Task: estimate the r2SCAN result for CaNiAl9 (P63/mmc).
Answer: stiffness matrix element C11 116 GPa, stiffness matrix element C12 58.7 GPa, stiffness matrix element C13 49.4 GPa, stiffness matrix element C33 182 GPa and stiffness matrix element C44 47.2 GPa